Q: What does r2SCAN+U give for CrAl$_{19}$O$_{30}$ [P1]?
A: The Al 3p orbital occupancy per atom is 0.7, the barycentre of the filled part of the Al 3p band referenced to the valence band edge E$_v$ is -4.77 eV, the Cr 3d orbital occupancy per atom is 4.1, the barycentre of the filled part of the Cr 3d band referenced to the valence band edge E$_v$ is -1.90 eV, the O 2p orbital occupancy per atom is 5.2 and the barycentre of the filled part of the O 2p band referenced to the valence band edge E$_v$ is -3.54 eV.

Q: What does DFT (r2SCAN) give for FeHfC [P-62m]?
A: The Hf 5d orbital occupancy per atom is 3.1, the mean energy of the filled hafnium 5d states measured from the Fermi level is -3.59 eV, the Fe 3d orbital occupancy per atom is 6.8, the mean energy of the filled iron 3d states measured from the Fermi level is -2.23 eV, the C 2p orbital occupancy per atom is 3.4 and the mean energy of the filled carbon 2p states measured from the Fermi level is -4.30 eV.

Task: estimate the DFT (r2SCAN) result for GaCu$_5$ [C2/m].
Answer: Cu 3d orbital occupancy per atom 9.8, mean energy of the filled copper 3d states measured from the Fermi level -3.26 eV, Ga 4s orbital occupancy per atom 1.4, mean energy of the filled gallium 4s states measured from the Fermi level -7.27 eV, Ga 4p orbital occupancy per atom 2.9 and mean energy of the filled gallium 4p states measured from the Fermi level -4.17 eV

Q: What does r2SCAN+U give for GaCuLaCaO$_5$ [Cm]?
A: The La 5d orbital occupancy per atom is 1.2, the barycentre of the filled part of the La 5d band referenced to the valence band edge E$_v$ is -3.49 eV, the La 4f orbital occupancy per atom is 0.2, the barycentre of the filled part of the La 4f band referenced to the valence band edge E$_v$ is -2.52 eV, the Cu 3d orbital occupancy per atom is 9.2 and the barycentre of the filled part of the Cu 3d band referenced to the valence band edge E$_v$ is -3.58 eV.

Task: estimate the r2SCAN+rVV10 result for Bi$_2$Ba$_6$PSe [P2$_1$/c].
Answer: P 3p orbital occupancy per atom 5.0, mean energy of the filled phosphorus 3p states measured from the Fermi level -1.99 eV, Se 4p orbital occupancy per atom 5.5 and mean energy of the filled selenium 4p states measured from the Fermi level -3.62 eV

Q: What does DFT (r2SCAN) give for SnCaSrN [Cmcm]?
A: The Sn 5s orbital occupancy per atom is 1.6, the mean energy of the filled tin 5s states measured from the Fermi level is -7.21 eV, the Sn 5p orbital occupancy per atom is 3.0, the mean energy of the filled tin 5p states measured from the Fermi level is -2.17 eV, the N 2p orbital occupancy per atom is 4.8 and the mean energy of the filled nitrogen 2p states measured from the Fermi level is -1.21 eV.

Q: What does r2SCAN+rVV10 give for CsRb2SbI6 [R3]?
A: The Sb 5p orbital occupancy per atom is 2.4, the I 5p orbital occupancy per atom is 5.5 and the barycentre of the filled part of the I 5p band referenced to the valence band edge E$_v$ is -1.10 eV.

Q: What does DFT (r2SCAN) give for V$_3$RhO$_9$ [C2/c]?
A: The Rh 4d orbital occupancy per atom is 7.0, the barycentre of the filled part of the Rh 4d band referenced to the valence band edge E$_v$ is -2.63 eV, the V 3d orbital occupancy per atom is 2.9, the barycentre of the filled part of the V 3d band referenced to the valence band edge E$_v$ is -4.61 eV, the O 2p orbital occupancy per atom is 4.7 and the barycentre of the filled part of the O 2p band referenced to the valence band edge E$_v$ is -3.80 eV.

Task: estimate the r2SCAN+U result for V$_3$CrMg$_2$O$_8$ [R-3].
Answer: Cr 3d orbital occupancy per atom 4.1, barycentre of the filled part of the Cr 3d band referenced to the valence band edge E$_v$ -3.14 eV, V 3d orbital occupancy per atom 3.1, barycentre of the filled part of the V 3d band referenced to the valence band edge E$_v$ -2.59 eV, O 2p orbital occupancy per atom 5.2 and barycentre of the filled part of the O 2p band referenced to the valence band edge E$_v$ -4.58 eV

Q: What does r2SCAN+U give for monoclinic Sm2CoPdO6 [P2_1/c]?
A: The O 2p orbital occupancy per atom is 4.9 and the barycentre of the filled part of the O 2p band referenced to the valence band edge E$_v$ is -2.99 eV.

Q: What does r2SCAN+rVV10 give for K3OAt [Pm-3m]?
A: The K 3p orbital occupancy per atom is 6.0, the barycentre of the filled part of the K 3p band referenced to the valence band edge E$_v$ is -14.08 eV, the O 2p orbital occupancy per atom is 5.4, the barycentre of the filled part of the O 2p band referenced to the valence band edge E$_v$ is -0.44 eV, the At 6p orbital occupancy per atom is 5.6 and the barycentre of the filled part of the At 6p band referenced to the valence band edge E$_v$ is -3.62 eV.

Q: What does r2SCAN+U give for pyrochlore Mn$_2$Tl$_2$O$_7$?
A: The Tl 6s orbital occupancy per atom is 0.8, the barycentre of the filled part of the Tl 6s band referenced to the valence band edge E$_v$ is -5.85 eV, the Tl 6p orbital occupancy per atom is 0.7, the barycentre of the filled part of the Tl 6p band referenced to the valence band edge E$_v$ is -3.63 eV, the Mn 3d orbital occupancy per atom is 4.7 and the barycentre of the filled part of the Mn 3d band referenced to the valence band edge E$_v$ is -3.87 eV.